Simulation summary

| formula | space group | functional | remark | E_f [eV atom⁻¹] | observed |
|---|---|---|---|---|---|
| AgCuZn4 | P4/mmm | DFT-r2SCAN | - | 0.11 | - |
| TaMoS₃Te | P3m1 | r2SCAN+D3(BJ) | - | -0.96 | - |
| LaHfCu2 | P4/mmm | PET-OMat-S (machine-learned potential) | - | -0.10 | - |
| Sn₂PbSi (tin lead silicide) | R3m | DFT-PBEsol | - | 0.22 | - |
| CsBr₂ (cesium bromide) | C2/m | DFT-r2SCAN | - | -1.52 | - |
| V2CO | P4/mmm | DFT-PBEsol | not the ground state | -1.09 | - |
| Cd₂Pb₂SSe₃ | P3m1 | PET-OMAD-S (machine-learned potential) | - | -0.42 | - |
| TaRu2Sb | P4/mmm | DFT-HSE06 | doubtful: it includes the strain energy of another functional's geometry | -0.24 | - |
| CaYPS | R3m | rSCAN | doubtful: it includes the strain energy of another functional's geometry | -2.08 | - |
| intermetallic ScTaGa | P4/nmm | DFT-r2SCAN | - | -0.45 | - |
| In₂GaAlSb₃As | P1 | DFT-PBEsol | - | -0.13 | - |
| La2Pd2SnAs | P-6m2 | DFT-PBEsol | - | -1.04 | - |
| BaCaPtO₃ (barium calcium platinum oxide) | C2/m | DFT-r2SCAN | - | -2.24 | - |
| GaTaO₄ (gallium tantalum oxide) | Cmmm | DFT-HSE06 | - | -2.51 | - |
| AlIn2Se2S2 | C2/m | RPA@r2SCAN | - | -0.75 | - |
| Ba2CaO3 | Immm | WC | - | -2.84 | - |
| TiS2 | P21/c | DFT-r2SCAN | - | -1.37 | TiS2 (hexagonal, P-3m1): formation enthalpy -407.1 kJ/mol (298 K) |
| intermetallic PdNiIn₂ | Fm3̄m | DFT-PBEsol | - | -0.30 | - |
| KRb₃I₄Br₂Cl₂ | P1 | DFT-r2SCAN | - | -1.51 | - |
| HfZn3 | P63/mmc | DFT-r2SCAN | - | -0.23 | - |
| ZrMo₃CN₃ | Amm2 | DFT-HSE06 | doubtful: it includes the strain energy of another functional's geometry | -0.42 | - |
| intermetallic TaMo₂ | Cmcm | optB88-vdW | doubtful: it includes the strain energy of another functional's geometry | -0.16 | - |
| ordered In₀.₅Al₀.₅Zn | P4/mmm | BEEF-vdW | - | 0.11 | - |
| Cd₄HgZnS₆ (cadmium mercury zinc sulfide) | P3m1 | MACE-MPA-0 (machine-learned potential) | - | -0.57 | - |
| RaAu2F6 | Immm | DFT-PBEsol | - | -1.80 | - |
| Al₅B₂P₂Sb₅ | R3m | DFT-HSE06 | - | 0.03 | - |
| intermetallic RuIn₂ | P4/mmm | MACE-MPA-0 (machine-learned potential) | - | -0.09 | - |
| Cs₃RbNa₂As₂ (cesium rubidium sodium arsenide) | P3m1 | SG4 | - | -0.27 | - |
| intermetallic Ta₅Pt₃ | Cmmm | DFT-r2SCAN | - | -0.49 | - |
| MgHgZn₃S₅ (magnesium mercury zinc sulfide) | R3m | DFT-r2SCAN | - | -0.95 | - |
| Be₃Cd₂STe₄ | Cm | DFT-PBEsol | - | -0.39 | - |
| SrCoO₆Br | P312 | DFT-PBEsol | - | -1.01 | - |